Simulation summary

compound & space group & functional & result \\
\hline
Mg$_3$CdTe$_4$ & P-43m & DFT-r2SCAN & temperature derivative of the valence band maximum energy at room temperature without thermal expansion 0.36 meV/K; zero-point shift ΔE$_{VBM}$ without lattice expansion 52 meV; valence band edge shift at room temperature (fixed lattice) 135 meV \\
Cd3ZnSe4 & P-43m & DFT-r2SCAN & temperature derivative of the valence band maximum energy at room temperature without thermal expansion 0.17 meV/K; zero-point shift ΔE$_{VBM}$ without lattice expansion 33 meV; valence band edge shift at room temperature (fixed lattice) 70 meV \\
InGe2TaO8 & I-4m2 & DFT-r2SCAN & temperature derivative of the valence band maximum energy at room temperature without thermal expansion 0.46 meV/K; zero-point shift ΔE$_{VBM}$ without lattice expansion 315 meV; valence band edge shift at room temperature (fixed lattice) 392 meV \\
orthorhombic cadmium sulfate & Cmcm, no. 63 & DFT-r2SCAN & temperature derivative of the valence band maximum energy at room temperature without thermal expansion 0.55 meV/K; zero-point shift ΔE$_{VBM}$ without lattice expansion 295 meV; valence band edge shift at room temperature (fixed lattice) 400 meV \\
chalcopyrite MgSiAs$_2$ & I-42d & DFT-r2SCAN & temperature derivative of the valence band maximum energy at room temperature without thermal expansion 0.18 meV/K; zero-point shift ΔE$_{VBM}$ without lattice expansion 33 meV; valence band edge shift at room temperature (fixed lattice) 70 meV \\
In$_3$AlO$_6$ & R-3 & DFT-r2SCAN & temperature derivative of the valence band maximum energy at room temperature without thermal expansion 0.28 meV/K; zero-point shift ΔE$_{VBM}$ without lattice expansion 284 meV; valence band edge shift at room temperature (fixed lattice) 329 meV \\
double perovskite Ba$_2$YSbO$_6$ & - & DFT-r2SCAN & temperature derivative of the valence band maximum energy at room temperature without thermal expansion 0.44 meV/K; zero-point shift ΔE$_{VBM}$ without lattice expansion 240 meV; valence band edge shift at room temperature (fixed lattice) 322 meV \\
antifluorite Na$_2$Se & Fm-3m & DFT-r2SCAN & conduction band edge slope dE_c/dT at room temperature with fixed lattice parameters -0.27 meV/K; conduction band edge shift due to zero-point motion in a fixed cell -54 meV; CBM renormalization at room temperature without thermal expansion -111 meV \\
hexagonal PrCl2F & P6_3/mmc, hexagonal & DFT-r2SCAN & temperature derivative of the valence band maximum energy at room temperature without thermal expansion 0.51 meV/K; zero-point shift ΔE$_{VBM}$ without lattice expansion 159 meV; valence band edge shift at room temperature (fixed lattice) 256 meV \\
MgHgS$_2$ & P3m1 & DFT-r2SCAN & conduction band edge slope dE_c/dT at room temperature with fixed lattice parameters -0.09 meV/K; conduction band edge shift due to zero-point motion in a fixed cell -36 meV; CBM renormalization at room temperature without thermal expansion -49 meV \\
BaCaGa4O8 & Imm2 & DFT-r2SCAN & temperature derivative of the valence band maximum energy at room temperature without thermal expansion 0.68 meV/K; zero-point shift ΔE$_{VBM}$ without lattice expansion 302 meV; valence band edge shift at room temperature (fixed lattice) 431 meV \\
Zn$_8$TeSe$_7$ & F-43m & DFT-r2SCAN & conduction band edge slope dE_c/dT at room temperature with fixed lattice parameters -0.14 meV/K; conduction band edge shift due to zero-point motion in a fixed cell -25 meV; CBM renormalization at room temperature without thermal expansion -57 meV \\
monoclinic AlNbO$_4$ & - & DFT-r2SCAN & conduction band edge slope dE_c/dT at room temperature with fixed lattice parameters -0.17 meV/K; conduction band edge shift due to zero-point motion in a fixed cell -285 meV; CBM renormalization at room temperature without thermal expansion -309 meV \\
InAl$_7$N$_8$ & Cm & DFT-r2SCAN & conduction band edge slope dE_c/dT at room temperature with fixed lattice parameters -0.20 meV/K; conduction band edge shift due to zero-point motion in a fixed cell -142 meV; CBM renormalization at room temperature without thermal expansion -169 meV \\
stannite Cu$_2$ZnSiTe$_4$ & - & DFT-r2SCAN & temperature derivative of the valence band maximum energy at room temperature without thermal expansion -0.02 meV/K; zero-point shift ΔE$_{VBM}$ without lattice expansion 4 meV; valence band edge shift at room temperature (fixed lattice) -3 meV \\
La$_3$AgSnSe$_7$ & P6$_3$ & DFT-r2SCAN & temperature derivative of the valence band maximum energy at room temperature without thermal expansion 0.25 meV/K; zero-point shift ΔE$_{VBM}$ without lattice expansion 44 meV; valence band edge shift at room temperature (fixed lattice) 101 meV \\
CuCd$_2$GaSe$_4$ & I-42m & DFT-r2SCAN & conduction band edge slope dE_c/dT at room temperature with fixed lattice parameters -0.08 meV/K; conduction band edge shift due to zero-point motion in a fixed cell -14 meV; CBM renormalization at room temperature without thermal expansion -33 meV \\
Ba$_3$SbP & P2$_1$/c & DFT-r2SCAN & conduction band edge slope dE_c/dT at room temperature with fixed lattice parameters -0.20 meV/K; conduction band edge shift due to zero-point motion in a fixed cell -40 meV; CBM renormalization at room temperature without thermal expansion -83 meV \\
wurtzite MgSe & P6$_3$mc & DFT-r2SCAN & conduction band edge slope dE_c/dT at room temperature with fixed lattice parameters -0.38 meV/K; conduction band edge shift due to zero-point motion in a fixed cell -56 meV; CBM renormalization at room temperature without thermal expansion -140 meV \\
2H-CuGaO2 & P63/mmc & DFT-r2SCAN & conduction band edge slope dE_c/dT at room temperature with fixed lattice parameters -0.29 meV/K; conduction band edge shift due to zero-point motion in a fixed cell -98 meV; CBM renormalization at room temperature without thermal expansion -154 meV \\
Ba3SiO5 & I4/mcm & DFT-r2SCAN & conduction band edge slope dE_c/dT at room temperature with fixed lattice parameters -0.36 meV/K; conduction band edge shift due to zero-point motion in a fixed cell -234 meV; CBM renormalization at room temperature without thermal expansion -296 meV \\